First-principles data

Formula  Symmetry  Case  Functional  Binding energy of the complex for (Si_Hf-V_O)[2+] formed from Si_Hf[0] + V_O[2+] (positive = bound) [eV]  Binding energy of the complex for (Si_Hf-V_O)[0] formed from Si_Hf[0] + V_O[0] (positive = bound) [eV]  Binding energy of the complex for (Si_Hf-V_O)[−] formed from Si_Hf[−] + V_O[0] (positive = bound) [eV]
monoclinic HfO2  P21/c  Si on Hf's site next to a vacancy of O  r²SCAN  1.17  0.83  1.02